DFT results

## cubic GaP, chlorine at the phosphorus position (Cl_P), charge 0, atom: Cl with 4 Ga at 2.37 to 2.90 Å, part of the defect
r2SCAN ΔSCF results
remark: such values missed their lab check, which had only other elements; one k-point can split like atoms by about 0.3 eV
Cl 2p XPS chemical shift vs. Cl on the P site (q = +2): -1.26 eV
initial-state Cl 2p binding-energy shift with respect to the Cl_P defect with charge +2: -1.39 eV
final-state relaxation contribution to the Cl 2p BE shift (reference: Cl on the P sublattice at charge +2): 0.13 eV

## 4H-SiC, chlorine–boron defect pair (Cl_C–B_C), 4H polytype, charge +2, on the C site with 4 Si at 1.88 to 1.90 Å and the C site with 4 Si at 1.89 Å, atom: Cl with 4 Si at 2.25 to 2.33 Å, part of the defect
PBEsol ΔSCF on r2SCAN geometries results
remark: such values missed their lab check, which had only other elements
Cl 2p XPS chemical shift vs. Cl on the C site (q = +3): -0.38 eV

## 2H-WS2 (space group P63/mmc), Cl on S's site next to Ta on W's site, 2H polytype, at the measured lattice, charge 0, atom: Cl with 2 W at 2.47 Å, 1 Ta at 2.50 Å and 4 S at 3.14 to 3.17 Å, part of the defect
PBEsol ΔSCF on r2SCAN geometries results
remark: such values missed their lab check, which had only other elements
Cl 2p XPS chemical shift vs. Cl on the S site (q = +1): -0.56 eV

## corundum (Al₂O₃), fluorine–chlorine defect pair (F_O–Cl_O), charge -2, atom: Cl with 4 Al at 2.19 to 2.48 Å, 1 F at 2.34 Å and 5 O at 2.69 to 2.71 Å, part of the defect
HSE06 ΔSCF on r2SCAN geometries results
remark: such values missed their lab check, which had only other elements
Cl 2p XPS chemical shift vs. Cl on the O site (q = +1): -2.19 eV

## cubic CdTe, hydrogen–chlorine defect pair (Hᵢ–Cl_Te), charge 0, atom: Cl with 3 Cd at 2.62 to 3.22 Å, part of the defect
HSE06 ΔSCF on r2SCAN geometries results
remark: such values missed their lab check, which had only other elements
Cl 2p XPS chemical shift vs. Cl on the Te site (q = +1): -0.77 eV

## baddeleyite (ZrO₂), fluorine–chlorine defect pair (F_O–Cl_O), charge 0, on the O site with 3 Zr at 2.05 to 2.16 Å, atom: Cl with 4 Zr at 2.46 to 3.13 Å, 1 F at 2.59 Å and 8 O at 2.72 to 3.06 Å, part of the defect
r2SCAN ΔSCF results
remark: such values missed their lab check, which had only other elements
Cl 2p XPS chemical shift vs. Cl on the O site (q = +1): -0.35 eV
initial-state Cl 2p binding-energy shift with respect to the Cl_O defect with charge +1: -0.24 eV
final-state relaxation contribution to the Cl 2p BE shift (reference: Cl on the O sublattice at charge +1): -0.11 eV

## 2H-MoS2 (space group P63/mmc), C on S's site next to Cl on S's site, 2H polytype, at the measured lattice, charge -1, atom: Cl with 3 Mo at 2.56 Å, 1 C at 2.81 Å and 8 S at 3.19 to 3.30 Å, part of the defect
PBEsol ΔSCF on r2SCAN geometries results
remark: such values missed their lab check, which had only other elements
Cl 2p XPS chemical shift vs. Cl on the S site (q = +1): -1.71 eV

## beta-Ga₂O₃, lithium–chlorine defect pair (Li_Ga–Cl_O), charge -1, on the Ga site with 4 O at 1.84 to 1.87 Å and the O site with 3 Ga at 1.84 to 1.94 Å, atom: Cl with 1 Li at 2.28 Å, 2 Ga at 2.32 Å and 5 O at 2.90 to 2.95 Å, part of the defect
r2SCAN ΔSCF results
remark: such values missed their lab check, which had only other elements
Cl 2p XPS chemical shift vs. Cl on the O site (q = +1): -1.37 eV
initial-state Cl 2p binding-energy shift with respect to the Cl_O defect with charge +1: -1.44 eV
final-state relaxation contribution to the Cl 2p BE shift (reference: Cl on the O sublattice at charge +1): 0.07 eV